{"formula": "Ru2N", "sg": "R-3m", "case": "at 8 GPa", "xc": "HSE", "DOS near E_F (about ±0.2 eV) [states/eV per atom]": 0.771, "avg. Fermi velocity v_F [10⁵ m/s]": 5.293}
{"formula": "Nb4Mn", "sg": "I4/m", "case": "+3% biaxial strain in the (001) plane, other dimensions held", "xc": "HSE", "remark": "without LO-TO splitting", "highest phonon wavenumber at q = 0 (without LO–TO splitting) [cm⁻¹]": 223}
{"formula": "B2 ScCo", "xc": "GGA-PBEsol", "calculated band gap [eV]": 0.0, "measured": "band gap 0 eV (CsCl type, a metal, no gap)"}
{"formula": "BaSiF6", "sg": "R-3m", "case": "+3% uniaxial strain along [0001], other dimensions held", "xc": "MS0", "E(ε) − E(0) [meV atom⁻¹]": 2.940, "uniaxial stress (tension positive) [GPa]": 3.118}
{"formula": "Fe2Cu3", "sg": "I4/mmm", "xc": "r²SCAN", "volume [A^3/atom]": 12}
{"formula": "NaAgS", "sg": "Cmme", "xc": "GGA-PBEsol", "lattice constant a [Å]": 6.542, "unit cell dimension b [Å]": 7.480, "c-axis lattice parameter [Å]": 5.784, "theoretical density [g/cm3]": 3.824, "⟨d_NN⟩ [Å]": 2.480}
{"formula": "ordered AlSe0.5S0.5", "sg": "R3m", "case": "on the lattice of Ga2SeS", "xc": "rev-vdW-DF2", "calculated direct gap E_g,dir [eV]": 2.006}
{"formula": "NaFeO6Cl", "sg": "P312", "xc": "MACE-MPA-0+D3(BJ) (machine-learned potential)", "remark": "doubtful: it relaxed to a cell whose proportions differ from the given one's by over 8%", "lowest q = 0 optical phonon frequency ν_opt (minus sign if imaginary) [cm⁻¹]": 109.7}